First-principles data

We ran r2SCAN meta-GGA on B2 RuTi and found that its length of lattice vector a is 3.067 Å. Experimentally, RuTi (Pm-3m) has a = 3.06 Å (CsCl type). When Ag replacing Ir in tetragonal IrV (on 1 of 16 sublattice sites) is calculated with r2SCAN meta-GGA, the length of lattice vector a is 2.741 Å, the lattice constant c is 3.654 Å and the relative variation of the volume per atom is 0.610 %. We ran r2SCAN meta-GGA on N substituting for O (3-fold site) in Sr2InSbO6 (C2/m) (1 in 18) and found that its length of lattice vector a is 9.929 Å, its b lattice parameter is 5.764 Å, its lattice constant c is 5.787 Å, its mean distance between the dopant and its 2 nearest neighbours is 2.101 Å and its relative variation of the volume per atom is 0.977 %. When C on a lattice site (site 4 of 4) in orthorhombic P (Amm2, orthorhombic) (on 1 of 24 sublattice sites) is calculated with r2SCAN+D3(BJ), the length of lattice vector a is 3.230 Å, the b lattice parameter is 9.564 Å, the lattice constant c is 7.767 Å, the mean distance between the dopant and its 3 nearest neighbours is 1.787 Å and the relative variation of the volume per atom is -5.510 %.